First-principles data

- SiH2Br(ads) → SiH2(ads) + Br(ads) on tetragonal MoSi2(110) (Mo/Si termination): rev-vdW-DF2 (remark: this method missed its lab check) activation barrier from the adsorbed reactant 0.13 eV
- elementary step BH2N(CH3)2* + * → N(CH3)2* + BH2* on Mo(110): RPBE//rev-vdW-DF2 activation barrier from the adsorbed reactant 1.18 eV, energy of the transition state relative to the gas-phase reactant -0.17 eV
- the reaction CH3CHNCH3* → CH3CNCH3* + H* on Al/Ni-terminated NiAl(110): RPBE//rev-vdW-DF2 activation barrier from the adsorbed reactant 1.02 eV, energy of the transition state relative to the gas-phase reactant 0.78 eV
- cyclo[C(CHCH)CCHCHCH]* → cyclo[C(CCH)CCHCHCH]* + H* on Rh(211): r²SCAN+rVV10//rev-vdW-DF2 (remark: the same calculation in rev-vdW-DF2 missed its lab check; the slab's lower magnetic state isn't used) activation barrier from the adsorbed reactant 0.43 eV
- loss of a C atom from CCO* to the Ru(10-15) surface, leaving CO* + C*: optB88-vdW//rev-vdW-DF2 (remark: the same calculation in rev-vdW-DF2 missed its lab check) activation barrier from the adsorbed reactant 0.54 eV
- decomposition of adsorbed Ir(cyclo[CCHCHCHCH])(C2H4)2 to adsorbed Ir(C2H4)2 and adsorbed cyclo[CCHCHCHCH] on the Al/Ir termination of IrAl(110): rev-vdW-DF2 (remark: this method missed its lab check) activation barrier from the adsorbed reactant 0.79 eV
- surface reaction Ta(CH3O)2(NH3)* → Ta(CH3O)2* + NH3* on the N termination of ε-phase TaN(10-11): RPBE//rev-vdW-DF2 (remark: the barrier may be too low, as DFT didn't follow the whole path) activation barrier from the adsorbed reactant 0.44 eV
- the reaction Ti(CH3CH(CH3)O)2(NH3)* → Ti(CH3CH(CH3)O)2* + NH3* on N/Ti-terminated TiN(100): rev-vdW-DF2 (remark: this method missed its lab check) activation barrier from the adsorbed reactant 0.48 eV
- the reaction C2H4* → CH2CH* + H* on Ni(111): r²SCAN+rVV10//rev-vdW-DF2 (remark: the same calculation in rev-vdW-DF2 missed its lab check) activation barrier from the adsorbed reactant 0.62 eV, energy of the transition state relative to the gas-phase reactant -0.67 eV
- surface reaction SiCl3OCH(CH2N(CH3)2)(CH3)(ads) → dmap(ads) + SiCl3(ads) on NiSi2(111) (Si termination), dmap: 1-dimethylamino-2-propoxide: RPBE//rev-vdW-DF2 (remark: a lower path, on which other bonds change too, may exist; only an estimate, as no saddle converged; the reactant is unbound in this method, so this means little) activation barrier from the adsorbed reactant 2.16 eV
- the reaction CCN* → C2* + N* on Al/Co-terminated CoAl(110): rev-vdW-DF2 (remark: this method missed its lab check) activation barrier from the adsorbed reactant 1.42 eV
- *CH3N(CH2)NH2 → *CH3NCH2 + *NH2 on β-Mo2N(001) (Mo/N-terminated): r²SCAN+rVV10//rev-vdW-DF2 (remark: the same calculation in rev-vdW-DF2 missed its lab check) activation barrier from the adsorbed reactant 0.38 eV